indium zinc oxide (amorphous, 2 In per 1 Zn), O atom (bonded to 2 In and 2 Zn at 2.03 to 2.21 Å), undefected host, quenched structure no. 4 / LAK on r2SCAN geometries (remark: such values missed their lab check; a learned potential made the glass) / ¹⁷O C_Q 3.16 MHz
In-Ga-Zn oxide (amorphous, 2:1:3 metal atomic ratio), O atom (bonded to 3 In and 1 Ga; to 2 In and 1 Ga without the defect; 3.64 Å from the defect) at an O vacancy with one H 3.6 Å away (charge -1; as H on metal; the missing O was bonded to 1 In, 2 Ga and 1 Zn; the metals nearest to the vacant site are Ga at 1.3 Å, In at 1.7 Å, Zn at 2.7 Å, Ga at 3.1 Å and Zn at 3.3 Å) / HSE06 on r2SCAN geometries (remark: such values missed their lab check; a learned potential made the glass; metals trap two of the electrons, and in HSE06 such forms are almost never as stable as charge +1) / ¹⁷O C_Q -2.68 MHz
In-Ga-Zn oxide (amorphous, 5:1:3 metal atomic ratio), O atom (bonded to 2 In and 1 Ga; 3.95 Å from the defect) at an O vacancy with one H 2.5 Å away (charge -1; as H on metal; the missing O was bonded to 3 In and 1 Zn; the metals nearest to the vacant site are In at 1.6 Å, In at 1.8 Å, Zn at 2.7 Å, In at 2.7 Å and In at 3.3 Å) / LAK on r2SCAN geometries (remark: such values missed their lab check; a learned potential made the glass; metals trap two of the electrons, and in HSE06 such forms are almost never as stable as charge +1) / ¹⁷O C_Q 5.40 MHz
amorphous In-Ga oxide (In:Ga = 1:5), O atom (bonded to 3 Ga at 1.82 to 1.93 Å), defect-free, quenched sample 6 / r2SCAN with semicore states (remark: such values missed their lab check; a learned potential made the glass) / ¹⁷O C_Q 6.33 MHz
indium zinc oxide (amorphous, 5 In per 1 Zn), O atom (bonded to 4 In; 2.86 Å from the defect) at an O vacancy holding two H (charge +2; as one H on metal and a hydroxyl; the missing O was bonded to 2 In and 1 Zn; nearest metals Zn at 1.9 Å, In at 2.3 Å, In at 2.5 Å, Zn at 2.7 Å and In at 3.4 Å) / LAK on r2SCAN geometries (remark: such values missed their lab check; a learned potential made the glass) / ¹⁷O C_Q 3.61 MHz
In-Ga-Zn oxide (amorphous, 1:1:2 metal atomic ratio), O atom (bonded to 1 In and 2 Ga; 2.84 Å from the defect) at an O vacancy with one H 2.1 Å away (charge -1; as H on metal; the missing O was bonded to 1 Ga and 3 Zn; the metals nearest to the vacant site are Ga at 1.5 Å, Zn at 1.7 Å, Zn at 1.8 Å, Zn at 2.0 Å and Zn at 3.3 Å) / r²SCAN (remark: such values missed their lab check; a learned potential made the glass; it may ionize in a larger cell; metals trap two of the electrons, and in HSE06 such forms are almost never as stable as charge +1) / ¹⁷O C_Q 5.67 MHz / quadrupole asymmetry parameter η 0.29
indium zinc oxide (amorphous, 1 In per 1 Zn), O atom (bonded to 3 In and 1 Zn at 1.97 to 2.22 Å), undefected host, quenched structure no. 7 / LAK on r2SCAN geometries (remark: such values missed their lab check; a learned potential made the glass) / ¹⁷O C_Q -2.41 MHz
amorphous Ga$_2$O$_3$, O atom (of a hydroxyl; neighbours Ga at 1.90 Å (which has 5 O), Ga at 2.04 Å (6 O); H at 1.000 Å; 1.0 Å from the defect) at interstitial H (charge -1; as a hydroxyl; nearest metals Ga at 2.4 Å, Ga at 2.4 Å, Ga at 2.6 Å, Ga at 2.6 Å and Ga at 2.6 Å) / r²SCAN (remark: such values missed their lab check; a learned potential made the glass; metals trap two of the electrons; includes a lasting rearrangement of the glass) / ¹⁷O C_Q -3.90 MHz / quadrupole asymmetry parameter η 0.32